DFT results

Crystal  Symmetry  Functional  Lowest optical-branch frequency at the BZ center (negative for an imaginary mode) [1/cm]
RhPbS  P21/c  PET-MAD-S 1.6 (machine-learned potential)  61.34